We ran r²SCAN+U and HSE06 on triple perovskite Sr$_{3}$NiTa$_{2}$O$_{9}$ and found that its static dielectric constant is 36.9. Experimentally, it has a static permittivity of 23 (perovskite, ceramic, microwave, 7 GHz).
We ran r2SCAN on Er$_{2}$Ti$_{2}$O$_{7}$ pyrochlore and found that its vibrational free energy (50 K) is 63 meV/atom, its vibrational free energy (100 K) is 60 meV/atom, its vibrational free energy (200 K) is 49 meV/atom, its vibrational free energy (298 K) is 30 meV/atom, its vibrational free energy (600 K) is -65 meV/atom and its vibrational free energy (1000 K) is -247 meV/atom.
When the lithium neodymium titanium oxide LiNdTi$_{2}$O$_{6}$ (Pmc2$_{1}$) (at 300 K) is calculated with r2SCAN, the cubic forces at classical thermal displacements percent of harmonic is 14, the four phonon percent of heat carrying phonons scattering is 4 and the tunnelling percent of conductivity is 15.
We ran r²SCAN+U on ZnCoSi$_{2}$O$_{6}$ (C2/c) (at 600 K) and found that its frequency below which heat is carried in 100 nm grains (50%) is 87 cm-1 and its frequency below which heat is carried in 100 nm grains (90%) is 665 cm-1.
When the zinc cobalt tantalum oxide Zn$_{2}$CoTa$_{2}$O$_{8}$ (C2/c) is calculated with r²SCAN+U and HSE06, the static dielectric constant is 17.6.
We ran r2SCAN on GdAlO3 (Imma) and found that its formation energy is -3.57 eV per atom. In experiments on GdAlO3 (perovskite, Pnma), the formation enthalpy is -1785 kJ/mol (298 K).
We ran HSE06 + SOC on free holes in Hf-Ru-Ir-Al compound HfRuIrAl (F$\bar{4}$3m) and found that its Seebeck coefficient at 900 K (doping 1e+18 per cm³) is 57 μV/K, its Seebeck coefficient at 900 K (doping 1e+19 per cm³) is 205 μV/K and its Seebeck coefficient at 900 K (doping 1e+20 per cm³) is 146 μV/K.
We ran r2SCAN on the Mg-Ti-Rh-Ga compound MgTiRhGa (F$\bar{4}$3m) (at 600 K) and found that its frequency below which heat is carried in 100 nm grains (50%) is 90 cm-1 and its frequency below which heat is carried in 100 nm grains (90%) is 156 cm-1.
When RbGeB$_{3}$O$_{7}$ (Pna2$_{1}$) is calculated with r2SCAN, the largest longitudinal e is 0.14 C/m², the largest longitudinal d is 2.2 pC/N, the largest shear d is 6.1 pC/N, the size of hydrostatic d is 1.6 pC/N, the largest longitudinal g is 44.1 mV m/N and the largest thickness coupling k2 is 0.4 %.
We ran r2SCAN on the lutetium aluminum oxide Lu$_{3}$AlO$_{6}$ (Cmc2$_{1}$) and found that its percent change of axes for 1 percent of volume (a) is 0.35, its percent change of axes for 1 percent of volume (b) is 0.39 and its percent change of axes for 1 percent of volume (c) is 0.26.
When half-Heusler MnNiSb (F-43m) is calculated with r2SCAN, the highest phonon frequency is 239 cm-1, the mean phonon frequency is 169 cm-1, the Debye temperature of the mean phonon frequency is 325 K, the widest phonon gap is 0 cm-1, the zero point energy is 31.5 meV/atom and the isochoric specific heat at 298 K is 0.299 J/(g K). In the lab, it shows a Debye temperature of 312 K (bulk value, inelastic neutron scattering).
We ran r2SCAN on the Co-Sn compound CoSn$_{3}$ (Cmce) and found that its highest mode slope is 6.9 cm-1/GPa, its highest mode Gruneisen parameter is 1.55 and its bulk modulus is 47 GPa.